With DFT (PBEsol), we obtain for tetragonal RuIrGeTi (#99) (remark: doubtful: the cell is unstable against strain in DFT) an elastic constant C11 of 219.0 GPa, an elastic constant C12 of 303.8 GPa, an elastic constant C13 of 161.3 GPa, an elastic constant C33 of 385.5 GPa and an elastic constant C44 of 58.55 GPa.

Calculations on CaC₂-I (uniaxial [110] strain of +1%) with DFT (r2SCAN) yield an energy relative to the unstrained cell of 0.463 meV/atom and a uniaxial stress, positive in tension of 1.022 GPa.

With DFT (LDA), we obtain for rhombohedral LiAsF₆ (#148) a formation energy of -2.71 eV per atom.

With MS2, we obtain for GaAlP2 (P-4m2) a hole mass (harmonic mean over directions) of 0.309 m_e.